Computed values

ωB97X-D3(BJ) predicts that gaseous P(SiMe3)Cl2⁺ (doublet, cation of: dichloro(trimethylsilyl)phosphine) has a Hirshfeld charge on the P atom of 0.31 e, a Hirshfeld charge on the trimethylsilyl ligand of 0.50 e, a Hirshfeld charge on each Cl atom of 0.10 e, a Hirshfeld spin population on the P atom of 0.59, a Hirshfeld spin population on the trimethylsilyl ligand of 0.14 and a Hirshfeld spin population on each Cl atom of 0.13.